First-principles data

crystal, method, Si-S distance (new bond in the first product) [Å], Si-S Mayer bond order (new bond in the first product), Hirshfeld charge on the Si in the first product [e], H-Cl distance (new bond in the second product) [Å], H-Cl Mayer bond order (new bond in the second product)
protonolysis reaction SiCl(CH3)3(g) + CH3SH(g) → Si(CH3)3(SCH3)(g) + HCl(g), ωB97X-D3(BJ), 2.14, 1.10, 0.35, 1.28, 0.99